B3LYP-D4/C-PCM run on 1st intermediate of In-O cleavage by aq. HF₂⁻ (In(OH)F(H₂O)-OIn(OH)₂(H₂O), cluster model for In₂O₃), 3 further explicit waters, etchant at 1 mol/L, a path on which the metal first binds the new group; at this point: with the bond whole and a new group other than water on the metal finished: In-O distance (bond to the leaving group) = 2.195 Å